According to r2SCAN, an In atom (bonded to 5 O; 3.28 Å from the defect) at interstitial H (charge -1; as a hydroxyl; nearest metals In at 2.6 Å, Ga at 2.6 Å, Ga at 3.1 Å, In at 3.3 Å and Ga at 3.4 Å) in a-InGaZnO4 (low density, 5.53 g/cc) (remark: not checked against measurements; a learned potential made the glass; metals trap two of the electrons, and in HSE06 such forms are almost never as stable as charge +1; without the cell's charged background, about 0.2 eV higher per unit of positive charge; with the core hole its sign may differ) has an initial-state ΔBE(In 1s) vs. the In mean in the defect-free film of -0.03 eV and a ΔEB(In 1s, initial state) with respect to the same site in the defect-free cell of 0.41 eV.